Calculated properties

Crystal	Case	Method	Remark	Bader charge on the adsorbate (net) [e]	Work-function difference between the surface with and without the adsorbate [eV]	Highest-frequency harmonic mode of the adsorbate [cm⁻¹]
SiHI2 on Ru/Si-terminated CsCl-type RuSi(110) precovered with 10.3 Si atoms per square nanometre	slab cell with a surface area of 0.97 nm²	rev-vdW-DF2	-	-0.08	0.03	2140
O3 on Ru(10-15) precovered with C6H10 (2,3-dimethylbutadiene) at 1.2 per nm²	1.69 nm² cell, dmbd: 2,3-dimethylbutadiene	rev-vdW-DF2	includes a transfer of charge that depends on the cell, and is probably overstated; an adsorbed state may be short-lived; only a state on top of the layer, and a chemisorbed one may have been missed; it may split as it lands	-0.43	0.90	1052